Computed values

| formula | space group | system | functional | result | measured |
|---|---|---|---|---|---|
| tetragonal Y2S2Te | I4/mmm | - | HSE | theoretical lowest direct band-gap energy E_dir 1.747 eV | - |
| orthorhombic Ga2BPAs2 | Imm2 | - | HSE | theoretical lowest direct band-gap energy E_dir 1.353 eV; harmonic mean of the directional hole effective masses 0.205 m_0 | - |
| monoclinic ordered CdAl1.5Ga0.5S4 | C2 | - | mBEEF | theoretical lowest direct band-gap energy E_dir 3.532 eV | - |
| cubic Ne | Im-3m | at 2 GPa | HSE06+D3 | theoretical lowest direct band-gap energy E_dir 15.12 eV | Ne (fcc, Fm-3m) at ambient pressure: band gap 21.7 eV |
| wurtzite-stannite Cu2MgSiS4 | - | +1% (001) biaxial strain, out-of-plane dimension fixed | HSE | theoretical lowest direct band-gap energy E_dir 3.013 eV | unstrained Cu2MgSiS4 (orthorhombic, Pmn21): band gap 3.2 eV |
| rhombohedral PbAl2SrO6 | R32 | - | HSE | theoretical lowest direct band-gap energy E_dir 0.896 eV | - |
| monoclinic ZrSe3 | P2_1/m | strained +0.75% in shear between [010] and [100] | HSE06+D3 | theoretical lowest direct band-gap energy E_dir 1.353 eV; strain energy E_s 0.111 meV/atom; shearing stress (τ) 0.201 GPa | - |
| InGa2Se3 | C2/m | - | PBEsol+D3(BJ) | theoretical lowest direct band-gap energy E_dir 0.869 eV | - |